Compound  Space group  System  Functional  Relative contribution of four-phonon processes to the scattering of heat-carrying modes at 300 K, from the Boltzmann transport equation with the PBEsol functional [%]  Λ_50 (PBEsol phonon BTE, 300 K) [nm]
rhombohedral ScGaO₃  R3c  temperature: 300  PBEsol  5  43.7